Computed values

## (10-10) Na6OTe2 surface in P-3m1, 5.9 Å thin film
hybrid DFT (HSE06) results
average nearest-neighbor distance: 2.512 Å
film thickness (nucleus to nucleus): 3.941 Å
minimum interatomic distance: 2.241 Å

## ZnAu5Pd2 in Pbam, Pt replacing Au (Pt_Au) (site 3 of 3), substituted fraction x = 1/20
DFT (r2SCAN) results
density of states within about 0.4 eV of the Fermi energy: 0.290 states/eV per atom

## (1 1 0) Zn4TaZr5 surface in P4/mmm, 7.1 Å thin film
DFT (PBEsol) results
E_surf: 1.85 J/m^2

## CaYNi2As2 in P63/mmc, neutral Ca-on-As antisite, 36-atom cell, from the pure elements
hybrid DFT (HSE06) results
remark: doubtful: it includes the strain energy of another functional's geometry
ΔEf: 4.57 eV

## Ag2HgGeSSe3 in Cm, (010) surface, 12.4 Å film
WC results
conduction band minimum below the vacuum level: 4.90 eV

## Nb2TiSi6 in C222
hybrid DFT (HSE06) results
calculated energy gap: 0.00 eV

## InGaAsSb in P2221, (110) surface, 4.3 Å film
HSE12+SOC results
remark: doubtful: it includes the strain energy of another functional's geometry
E_surf: 0.38 J/m^2

## Ti3AlB4 in Pmmm, neutral Ti vacancy (12-fold site), 32-atom cell, from the pure elements
OFR2 results
remark: doubtful: it includes the strain energy of another functional's geometry
ΔEf: 5.07 eV

## Cu2ZnI4 in I-42m, (101) surface, 5.3 Å film
hybrid DFT (HSE06) results
E_surf: 0.06 J/m^2

## In3PtBa in P4/nmm, neutral native In interstitial (In_i), 30-atom supercell, referenced to the pure elements
rMS-RPBEl results
remark: doubtful: it includes the strain energy of another functional's geometry
ΔEf: 1.22 eV

## Ga2AlN3 in Cmc21
DFT (r2SCAN) results
E_f: -1.02 eV/atom

## KAuBr3, (100) film, about 11 Å thick (on the ordered crystal's own axes), with I for the outermost Br
hybrid DFT (HSE06) results
calculated energy gap: 0.86 eV